PBEsol gives the Ti2ScN2(010) surface (space group Immm) (d_slab = 8.2 Å) a surface energy of 1.90 J/m2.
r2SCAN gives a Li atom occupying a Cd lattice site (Li_Cd) (site 1 of 3) in Cd3SbBr3 (space group Pm) (1 in every 12 substituted) a lattice constant a of 7.594 Å, a lattice constant b of 4.389 Å, a lattice constant c of 7.849 Å, a mean distance from the doped site to its 4 nearest neighbours of 2.647 Å and a change in volume per atom of -0.793 %.
PBEsol predicts that AgPd6Fe2 (space group C2/m) has a density of states within about 0.2 eV of the Fermi level of 0.698 states/eV per atom, a spin polarisation near the Fermi level of -53.33 %, a shear modulus (Hill average) of 61.39 GPa, a Young's modulus (Hill average) of 165.8 GPa, a largest spin moment on one atom of 3.146 μB and a Poisson's ratio (Hill average) of 0.350.
HSE06+D3(BJ) gives a Cl atom occupying a S lattice site (Cl_S) (site 1 of 3) in Nb2PdS6 (space group C2/m) (1 in every 18 substituted) a substitution energy of -0.10 eV.